formula; space group; system; method; remark; result
WMoSe4; No. 187; -; PET-OMat-S+D3(BJ) (machine-learned potential); without LO-TO splitting; highest optical phonon frequency at Γ 347 cm⁻¹
PbGeTi2O6; No. 107; ε_biax = -3% in the (001) plane, all other strains zero; DFT (PBE); doubtful; electron band mass 1.35 m₀